Formula  Symmetry  System  Theory  Remark  Defect formation enthalpy ΔHf [eV]
Co5NiSe8  I-4m2  neutral nickel-on-selenium antisite defect (next to 4 Co), 28-atom host supercell, chemical potentials taken from the elemental phases  N12  doubtful: it includes the strain energy of another functional's geometry  3.1
Cs2Tl3Br5  C2/m  neutral thallium vacancy (6-fold site), 30-atom host supercell, chemical potentials taken from the elemental phases  vdW-DF-C09  doubtful: it includes the strain energy of another functional's geometry  2.5
TiIrSi  Pnma  neutral iridium-on-silicon antisite defect, 24-atom host supercell, chemical potentials taken from the elemental phases  DFT (PBEsol)  -  2.4
VCl3  P-31m  neutral Cu interstitial, 24-atom cell, V-rich  HSE06+D3(BJ)  doubtful: it includes the strain energy of another functional's geometry  0.7
ZrPtSe2Te2  P-3m1  neutral platinum vacancy, 24-atom host supercell, chemical potentials taken from the elemental phases  HSE06 hybrid DFT  doubtful: it includes the strain energy of another functional's geometry  3.0
LaMn2BSi2  P4/mmm  neutral Si-on-B antisite, 24-atom cell, from the pure elements  DFT (PBEsol)  -  1.6
MgZn6Ga2  Immm  neutral Mg interstitial, 27-atom cell, from the pure elements  r2SCAN meta-GGA  doubtful: a label or description may not fit the structure that was computed  -0.3
WPd12In3  P4/mmm  neutral palladium vacancy (site 2 of 5), 32-atom host supercell, chemical potentials taken from the elemental phases  DFT (PBEsol)  -  1.5